Simulation summary

Calculations on the transition state of the gas-phase protolysis Zn(C2H5)2 + H2O2 → Zn(C2H5)(OOH) + C2H6 (singlet path) with ωB97X-D3(BJ) yield a d(Zn–C) of the breaking bond of 2.18 Å, a bond order (Mayer) of the Zn–C bond undergoing cleavage of 0.51, a d(H–O) of the breaking bond of 1.28 Å, a bond order (Mayer) of the H–O bond undergoing cleavage of 0.39, an interatomic distance R(Zn-O) of the incipient bond of 2.18 Å and a Mayer bond order of the forming Zn-O bond of 0.46.